{"formula": "bulk YF3", "sg": "Pnma", "case": "etch reaction YF3(s) + 2 PMe3(g) → YF3(PMe3)2(g)", "xc": "RPBE//r2SCAN+rVV10", "remark": "only r2SCAN+rVV10 has a lab check's verdict", "energy change of the overall reaction per etched atom [eV]": 1.19}